Computed values

According to r2SCAN+rVV10, β-Si3N4(10-10) with 4.5 NH2 and 4.5 NH per nm², after adsorbing 0.8 HF per nm² (1.32 nm² cell) has a mean net atomic charge (Bader) before modification, surface N that gains 1 added H neighbors of -1.57 e and a post-modification mean Bader charge of surface N bound to 1 added H of -1.12 e.
According to r2SCAN+rVV10, F-covered (7.7 per nm²) rearranged C54-TiSi2(001), starting from the bare surface (1.57 nm² cell) (remark: a rebuilt layer, which a real surface needn't reach) has a mean Bader charge of lifted surface Si bonded to 5 F from the added atoms, before modification of -0.63 e and a mean Bader charge on the modified surface, lifted Si bonded to 5 added F of 3.40 e.
At the r2SCAN+rVV10 level, the reconstructed (101) surface of α-cristobalite SiO2 with NH2, with 2.5 HCl per nm² adsorbed (1.63 nm² cell) (remark: the surface is metastable, as it has a lower form) shows a mean Bader charge of lifted surface N bonded to 2 H from the added atoms, before modification of -1.60 e and a mean Bader charge on the modified surface, lifted N bonded to 2 added H of -1.14 e.
According to r2SCAN+rVV10, 3/4-ML F-covered GaN(0001) (ML = one F per top Ga) after uptake of 5.7 HF per nm² (1.05 nm² cell) (remark: a rebuilt layer, which a real surface needn't reach; the polar slab has an unscreened field) has a mean net atomic charge (Bader) before modification, surface F that gains 1 added H neighbors of -0.76 e, a post-modification mean Bader charge of surface F bound to 1 added H of -0.74 e, an initial mean bond distance to back-bonded Ga neighbors, intact bonds, for surface F that takes up 1 added H of 1.956 Å and a mean interatomic distance along intact F–Ga back bonds in the modified surface, for surface F binding 1 added H of 1.930 Å.